DFT results

With BEEF-vdW on rev-vdW-DF2 geometries, we obtain for an ordered monolayer of the phosphonic acid C11H25O3P (R-PO(OH)2 → RPO3H* + ½ H2, R = undecyl) on bare (111)-oriented iridium surface (4.49 molecules/nm², 2 per cell) (remark: not checked against measurements; a thicker slab probably binds a little more strongly) a grafting energy per molecule from the vapour onto the ungrafted surface (favourable when negative) of -1.49 eV.

With r2SCAN+rVV10 on rev-vdW-DF2 geometries, we obtain for an ordered monolayer of the carboxylic acid C7HF5O2 (R-COOH → RCOO* + H*, R = pentafluorophenyl, H* on a surface anion) on bare m-ZrO2(-111) surface (3.38 molecules/nm², 3 per cell) (remark: not checked against measurements) a grafting energy per molecule from the vapour onto the ungrafted surface (favourable when negative) of -2.96 eV.